Simulation summary

## atomic I adsorbed on Ru/Si-terminated CsCl-type RuSi(110) precovered with 7.2 Cl per nm², 0.97 nm² cell
rev-vdW-DF2 results
remark: the layer rearranges into a higher form than its reference, and a lower one may exist
shortest bond from adsorbate I to surface Ru: 2.66 Å